| compound | space group | case | method | remark | result |
|---|---|---|---|---|---|
| RbGeO6I | P312 | neutral interstitial Rb (Rb(i)), periodic cell with 27 atoms | HSE06 hybrid DFT | - | theoretical maximum bandgap in the neighbourhood of the Fermi energy 3.939 eV; theoretical energy gap between occupied and unoccupied states 0.000 eV |
| Ti9In3O2 | P-3m1 | Nb dopant on a Ti site (Nb(Ti)) (13-fold site), on 1 of 18 sublattice sites | mBEEF | - | density of states N(E) averaged over approximately EF ± 0.4 eV 0.896 states/eV per atom |
| (010) Pt6Ge3Si surface | Amm2 | t_film = 7.0 Å | HSE06 hybrid DFT | - | density of states N(E) averaged over approximately EF ± 0.2 eV 0.386 states/eV per atom |
| Ti3Ir2Zn3 | P-62m | neutral Zn on the Ti site (Zn(Ti)), relative to the pure elements, supercell of 24 atoms | PET-OMAD-S (machine-learned potential) | - | formation enthalpy 1.2 eV |
| Hf3ZrS7Te | Pm | neutral S interstitial, 24-atom cell | MGGAC | doubtful: the average over energy may be far from the value at the Fermi level itself, and can even change the other way | density of states N(E) averaged over approximately EF ± 0.4 eV 0.072 states/eV per atom |
| (110) Tl2Cu2SnSe4 surface | Fmm2 | t_film = 8.0 Å | HSE06 hybrid DFT | - | theoretical minimum direct energy gap 1.716 eV |
| ScAgCrWO8 | I-4m2 | - | r2SCAN meta-GGA | - | theoretical energy gap 0.2 eV |
| TiMo3S2Te6 | Pm | - | r²SCAN+rVV10 | - | density of states N(E) averaged over approximately EF ± 0.4 eV 0.359 states/eV per atom |
| diiron carbide | - | (010) thin film, ~10 Å thick, outermost Fe replaced by Mn | HSE06 hybrid DFT | - | density of states N(E) averaged over approximately EF ± 0.2 eV 0.156 states/eV per atom; DOS spin polarization near EF -7.11 %; maximum atom-resolved spin moment 3.853 Bohr magnetons |
| W2Mo3S4Se6 | Cm | 2D slab, 1L | rev-vdW-DF2 | - | theoretical energy gap 1.6 eV |
| HfZrTi4N6 | P3m1 | neutral Ti vacancy defect (Vac(Ti)) (site 3 of 4), periodic cell with 48 atoms | r2SCAN meta-GGA | - | density of states N(E) averaged over approximately EF ± 0.4 eV 0.354 states/eV per atom |
| (100) Cd5S2Se3 surface | C2 | t_film = 9.5 Å | r2SCAN meta-GGA | - | electron affinity (EA) 4.6 eV |